Calculated properties

[LAK on r2SCAN geometries] amorphous phase of In-Ga-Zn-O with 4:1:1 cation stoichiometry, O atom (bonded to 2 In and 1 Zn; 3.17 Å from the defect) at interstitial H (charge -1; as H on metal; nearest metals In at 1.8 Å, In at 2.1 Å, Zn at 2.2 Å, Zn at 2.8 Å and Ga at 3.0 Å) (remark: such values missed their lab check; a learned potential made the glass; the structure isn't a minimum in HSE06; usually not the lowest form at this charge): quadrupole coupling C_Q of ¹⁷O = 1.93 MHz
[r2SCAN ΔSCF] InGaZnO4 in the amorphous state, O atom (of a hydroxyl; neighbours In at 2.12 Å (which has 6 O), In at 2.13 Å (6 O); H at 0.963 Å; 0.96 Å from the defect) at interstitial H (charge +1; as a hydroxyl; nearest metals In at 2.6 Å, In at 2.7 Å, Ga at 3.0 Å, Ga at 3.0 Å and Zn at 3.4 Å) (remark: a learned potential made the glass; without the cell's charged background, about 0.2 eV higher per unit of positive charge): core-level O 1s binding-energy shift (relative to its element's mean in the defect-free film) = 0.75 eV